Calculated properties

crystal; symmetry; case; method; average nearest-neighbor distance [Å]; distance between the top and bottom atomic planes of the slab [Å]; shortest nearest-neighbor distance [Å]
(110)-oriented Zr3NbPd2 surface; P4/mmm, no. 123; d_slab = 9.5 Å; DFT-r2SCAN; 2.757; 7.543; 2.717